Crystal & Symmetry & Theory & Remark & Energy of mixing from Ti2Pt2InSb and Ti2Pt2AlSb in the I-42d structure [meV/atom] \\
\hline
tetragonal Ti$_4$Pt$_4$AlInSb$_2$ & I$\bar{4}$ & revTPSS & doubtful: it includes the strain energy of another functional's geometry & -1.416 \\